First-principles data

Fe4 Ga5 Rh1 (space group P4/mmm, tetragonal) by PET-OMat-S (machine-learned potential) (remark: without LO-TO splitting) -> ω_max(Γ) 250 cm-1
Al2 Hg2 Y1 (space group I4/mmm, tetragonal) by r2SCAN+SOC -> V/N 21.1 Å3/atom
Ag2 Co3 Mo3 (space group Pmm2, orthorhombic) by EAM (force field) -> V/N 15.3 Å3/atom
As1 O2 (space group C2/c, monoclinic) by M06-HF -> computed lowest direct bandgap 10.22 eV
Ag4 Ge3 Sr1 (space group P4/mmm, tetragonal) by PBEsol -> V/N 20.1 Å3/atom
Co1 Ta1 W2 (space group Fm-3m, cubic) by RPA@PBEsol (remark: not the ground state; doubtful: it includes the strain energy of another functional's geometry) -> formation enthalpy 0.27 eV per atom
Ba2 O6 Pd1 Zr1 (space group Fm-3m, cubic) by OFR2 (remark: doubtful) -> effective mass of electrons 0.37 m0
NbV2Si (space group Ama2), +0.5% biaxial strain in the (100) plane by LDA -> density of states within about 0.2 eV of the Fermi energy 1.421 states/eV per atom